{"compound": "indium aluminum antimonide InAl4Sb5", "space_group": "I-4, no. 82", "system": "(100) slab, 14.8 Å slab", "method": "r2SCAN", "electron affinity [eV]": 4.4}